Calculated properties

crystal  system  method  remark  result
acetone adsorbed on bare β-Mo2N(001)  molecular adsorption, coverage 0.69 nm⁻²  r2SCAN+rVV10  this method missed its lab check; the surface is metastable, as it has a lower form  adsorption energy, negative when adsorption is favourable -1.86 eV
BH3 adsorbed on Mo(110) precovered with 6.2 Br per nm²  1.12 nm² cell  RPBE//rev-vdW-DF2  the same calculation in rev-vdW-DF2 missed its lab check on clean surfaces  surface binding energy of the adsorbate, E_b (negative if bound) -1.66 eV; ΔE_ads relative to the clean surface (positive = weaker adsorption) 0.78 eV
surface-bound SiH2I2 on silicon-terminated tetragonal MoSi2(112)  -  r2SCAN+rVV10//rev-vdW-DF2  the same calculation in rev-vdW-DF2 missed its lab check  surface binding energy of the adsorbate, E_b (negative if bound) -0.65 eV; formation energy (gas-phase references: HI, SiH4, H2) -2.05 eV
AlCl3/m-HfO2(-111), hydroxylated (terminal OH: 2.3 nm⁻², bridging OH: 2.3 nm⁻², H2O: 2.3 nm⁻²)  molecular adsorption, coverage 0.76 nm⁻²  ωB97M-V//r2SCAN+rVV10  not checked against measurements; counts from the monomer, though the vapour can be largely dimers; a bond of the surface opens  adsorption energy, negative when adsorption is favourable -3.04 eV